DFT results

V3Ag4 in P6/mmm was studied in DFT-LDA, where its computed band gap equals 0.00 eV.

Within DFT (r2SCAN), ZrNb3C4 in Pmmm is found to have a volume of 11.7 Å³/atom.

Within PET-OMat-S (machine-learned potential), BaAgSn3 in I4mm is found to have an energy of formation of -0.42 eV/atom.

Within hybrid DFT (HSE06), Cu3RhAl4 in Cmmm is found to have a density of states within about 0.2 eV of the Fermi level of 0.162 states/eV per atom.

Within hybrid DFT (HSE06), Ir2ZnGa in P4/mmm is found to have an elastic constant C33 of 360.8 GPa, an elastic constant C44 of 122.4 GPa, a Poisson's ratio (Hill average) of 0.296, a longitudinal speed of sound in a polycrystal of 4.963 km/s, a transverse speed of sound in a polycrystal of 2.671 km/s and an elastic Debye temperature of 371.7 K.

Within hybrid DFT (HSE06), Pb2MgSnTe4 in R3m (+1% biaxial strain parallel to (11-20)) is found to have a computed band gap of 0.71 eV.

MgPtAs in F-43m was studied in DFT (r2SCAN), where its lowest optical phonon at the zone centre (negative if imaginary) equals 109.3 cm⁻¹, its electron-phonon coupling constant λ equals 0.856 and its electrons' mean free path at 300 K equals 4.298 nm.

Within DFT-LDA, Pb2CdSSe2 in Imm2 is found to have an energy of formation of -0.51 eV/atom.

Within HISS, PbZnTe2 in Cm is found to have a computed band gap of 0.95 eV.

ScNiAs in F-43m (in the ScPdAs lattice) was studied in hybrid DFT (HSE06), where its computed band gap equals 0.66 eV.

CsNbS2 in P-6m2 was studied in DFT (PBEsol), where its elastic constant C44 equals 40.73 GPa, its Poisson's ratio (Hill average) equals 0.244, its longitudinal speed of sound in a polycrystal equals 4.994 km/s, its transverse speed of sound in a polycrystal equals 2.906 km/s and its elastic Debye temperature equals 344.3 K.

Al3Zr in P4/mmm was studied in rSCAN, where its density of states within about 0.2 eV of the Fermi level equals 0.671 states/eV per atom.